Simulation summary

[r2SCAN with a full core hole] amorphous InGaZnO4 cooled from the melt at 3 K/ps, O atom (neighbours Ga at 1.83 Å (which has 4 O), Zn at 1.93 Å (5 O), In at 2.05 Å (5 O)), quenched structure 3, no defects, broadening of 1 eV, energy axis shifted so the ZnO peak matches experiment (remark: not checked against measurements; a learned potential made the glass): X-ray absorption cross-section σ at O K-edge peak 1 of 3 = 1.26 Mb, peak absorption cross section at the oxygen K edge (2nd peak out of 3) = 0.41 Mb, O K-edge XAS peak height (absolute cross section, 3rd of 3 peaks) = 0.37 Mb